First-principles data

At the DFT-PBEsol level, TiZrHfN₃ (space group Imm2, No. 44) shows a ΔH_f of -1.93 eV per atom.